| Crystal | Space group | Method | Result |
|---|---|---|---|
| Mn6Ga2CN | Fm-3m | r2SCAN meta-GGA | Mn 3d partial density of states at the Fermi level per eV per Mn atom 0.37; Ga 4s partial density of states at the Fermi level per eV per Ga atom 0.029; Ga 4p partial density of states at the Fermi level per eV per Ga atom 0.099; C 2p partial density of states at the Fermi level per eV per C atom 0.049; N 2p partial density of states at the Fermi level per eV per N atom 0.024 |
| NaAsTeO5 | P-1 | r2SCAN meta-GGA | hole effective mass mh* at 4° from [010] 0.89 m_e; hole effective mass at 27° from the a axis 4.4 m_e; valence-band hole effective mass at an angle of 10° to the reciprocal axis c* 6.2 m_e |
| NbV7Mo4 | P-1 | r2SCAN meta-GGA | volume per atom 14 Å^3/atom |
| Sr4CdTl3 | I4/mmm | r2SCAN meta-GGA | dNN(Sr–Cd) 3.51 Å; dNN(Sr–Tl) 3.51 Å |